DFT results

Crystal & Case & Functional & Remark & Change in E_ads with respect to the pristine surface (positive = less strongly bound) [eV] \\
\hline
HCHO coadsorbed with acac on Ru(0001) (acac preadsorbed at 2.5 nm⁻²) & 1.59 nm² cell, acac: acetylacetonate & optB88-vdW//rev-vdW-DF2 & the same calculation in rev-vdW-DF2 missed its lab check on clean surfaces; the clean surface's cell may differ in width & 0.09 \\
H₂O(ads) on Mo(110) with an initial EtCp coverage of 2.3 per nm² & cell cross-section 1.75 nm^2 & optB88-vdW//rev-vdW-DF2 & the same calculation in rev-vdW-DF2 missed its lab check on clean surfaces; the clean surface's cell may differ in width & 0.36 \\
RhF6 adsorbed on Rh(111) precovered with 15.9 Zn per nm² & 1.01 nm² cell & RPBE//rev-vdW-DF2 & the same calculation in rev-vdW-DF2 missed its lab check on clean surfaces; it may split as it lands; it binds differently on the clean surface & -0.82 \\
SiH3SiHSiH3 adsorbed on Si-terminated CoSi2(111) precovered with 3.6 CO per nm² & 1.12 nm² cell & r²SCAN+rVV10//rev-vdW-DF2 & the same calculation in rev-vdW-DF2 missed its lab check on clean surfaces; an adsorbed state may be short-lived; a bond is so stretched that an adsorbate may be little more than its pieces & 0.98 \\
NH₂ adsorbed on the (111) face of iridium already covered with 1.2 cyclopentadienyl ligands per square nanometer & cell cross-section 1.61 nm^2 & r²SCAN+rVV10//rev-vdW-DF2 & the same calculation in rev-vdW-DF2 missed its lab check on clean surfaces; the clean surface's cell may differ in width & 0.19 \\